compound; symmetry; method; remark; result
monoclinic PtAu(SO4)2; C2/m, #12; DFT-HSE06; -; theoretical direct gap Eg^dir 1.91 eV
monoclinic LiAcTeO5; C2/c, #15; DFT-r2SCAN; -; "theoretical direct gap Eg^dir 3.60 eV; theoretical Eg (with SOC) 3.44 eV"
monoclinic C10H17N5O5; P21, #4; DFT-HSE06; -; "theoretical direct gap Eg^dir 5.42 eV; theoretical Eg (with SOC) 5.22 eV"
triclinic Na3CaB5O10; P-1, #2; DFT-HSE06; -; "theoretical direct gap Eg^dir 6.35 eV; theoretical Eg (with SOC) 6.24 eV"
Ba3Fe2RhO9; P63mc; DFT-HSE06; -; theoretical direct gap Eg^dir 1.06 eV
rhombohedral YbOCl; R-3m, #166; DFT-HSE06; -; theoretical direct gap Eg^dir 4.35 eV
monoclinic SmTbBr3; C2/m, #12; DFT-HSE06; 4f levels left out; theoretical direct gap Eg^dir 1.22 eV
cubic CdRh2S4; Fd-3m, #227; DFT-r2SCAN; -; theoretical direct gap Eg^dir 1.17 eV
monoclinic Na2MnNpS4; P2/m, #10; DFT-HSE06; -; theoretical direct gap Eg^dir 2.13 eV
Cu2FeCl6; P-1; DFT-HSE06; -; theoretical direct gap Eg^dir 1.32 eV
HgPdSe2; C2/m; DFT-HSE06; -; "theoretical direct gap Eg^dir 1.92 eV; theoretical Eg (with SOC) 1.11 eV; theoretical Eg^dir (with SOC) 1.91 eV"
tetragonal CeP2S6; P42/m, #84; DFT-HSE06; -; "theoretical direct gap Eg^dir 1.75 eV; theoretical Eg (with SOC) 1.63 eV; theoretical Eg^dir (with SOC) 1.63 eV"
monoclinic K2HfCl6; P21/c, #14; DFT-HSE06; -; "theoretical direct gap Eg^dir 5.59 eV; theoretical Eg (with SOC) 5.53 eV; theoretical Eg^dir (with SOC) 5.53 eV"
Ti2WO6; C2/m; DFT-HSE06; -; theoretical direct gap Eg^dir 0.21 eV
tetragonal K2Sc2P2O; I4/mmm, #139; DFT-r2SCAN; -; theoretical direct gap Eg^dir 0.23 eV
orthorhombic CsEuZnS3; Cmcm, #63; DFT-HSE06; -; theoretical direct gap Eg^dir 1.37 eV
tetragonal CeNpO2Te; I4mm, #107; DFT-HSE06; -; theoretical direct gap Eg^dir 2.37 eV
Li2CdNiF6; R3; DFT-HSE06; -; theoretical direct gap Eg^dir 5.64 eV
monoclinic TiPN3; C2/c, #15; DFT-HSE06; -; "theoretical direct gap Eg^dir 2.10 eV; theoretical Eg (with SOC) 1.66 eV"
orthorhombic Co3VSe2S2; Cmm2, #35; DFT-r2SCAN; -; theoretical direct gap Eg^dir 0.82 eV
rhombohedral CdSn2Br6; R-3m, #166; DFT-HSE06; -; "theoretical direct gap Eg^dir 2.80 eV; theoretical Eg (with SOC) 2.73 eV; theoretical Eg^dir (with SOC) 2.73 eV"
CsRb2TlBr4; P2/m; DFT-HSE06; -; "theoretical direct gap Eg^dir 4.73 eV; theoretical Eg (with SOC) 4.42 eV; theoretical Eg^dir (with SOC) 4.46 eV"
orthorhombic Fr2NiVS4; Fddd, #70; DFT-HSE06; -; "theoretical direct gap Eg^dir 1.96 eV; theoretical Eg (with SOC) 1.91 eV"
monoclinic AmWO4; C2/c, #15; DFT-HSE06; -; theoretical direct gap Eg^dir 0.92 eV